Computed values

PBE run on LiCoF4 in I41/amd, #141 finished: magnetization M = 0.67 μ_B/atom